First-principles data

Q: What does r2SCAN+SOC give for Co incorporated on the Si sublattice (CoSi) in C40 chromium disilicide (sublattice concentration 1/18)?
A: The total spin moment per cell is 4.993 Bohr magnetons, the largest single-site spin moment (m_max) is 1.408 Bohr magnetons and the largest absolute orbital contribution to an atom's magnetic moment is 0.068 Bohr magnetons.

Q: What does HISS give for the ScPd₄Au₃(100) surface (space group I4/mmm, #139) (slab thickness = 8.2 Å)?
A: The work function is 4.7 eV.

Task: estimate the HSE06 hybrid DFT result for P incorporated on the As sublattice (PAs) in diarsenic pentaselenide (space group Fdd2, #43) (sublattice concentration 1/12) (remark: doubtful: the cells may differ in a second way, such as a distortion that only some of them made, so their differences needn't come from the stated change).
Answer: computed maximum bandgap in the neighbourhood of the Fermi energy 2.534 eV and computed occupied-unoccupied gap 2.534 eV

Task: estimate the DFT (PBEsol) result for a neutral N interstitial defect (Nᵢ) in Y₂Pt₃AlSi₄ (space group P4̄m2, #115) (30-atom supercell, referenced to the pure elements).
Answer: E_f 0.2 eV